{"compound": "In4AlP3N2", "space_group": "Cm", "method": "MS-PBEl", "energy of mixing from In4AlP5 and In4AlN5 in the Imm2 structure [meV/atom]": 105.1}